Simulation summary

Task: estimate the PBE+D3(BJ) result for ZrTiSn2Te8 (P2/m) (+0.8% biaxial strain in the (100) plane).
Answer: longest Ti–X distance (X = first-shell neighbor) 2.785 angstrom and strain along the (100) plane normal -0.550 %

Q: What does DFT-PBEsol give for TiVSi2 (Immm)?
A: The longest Ti–X distance (X = first-shell neighbor) is 2.801 angstrom.

Q: What does DFT-PBEsol give for Ti2NbMoAl12 (Pmmm) (-0.5% biaxial strain in the (100) plane)?
A: The longest Ti–X distance (X = first-shell neighbor) is 2.844 angstrom and the strain along the (100) plane normal is 0.322 %.

Task: estimate the DFT-PBEsol result for Hf2ZrTiO8 (Cm) (+1.5% uniaxial strain along [001]).
Answer: longest Ti–X distance (X = first-shell neighbor) 2.014 angstrom and average lateral strain -0.492 %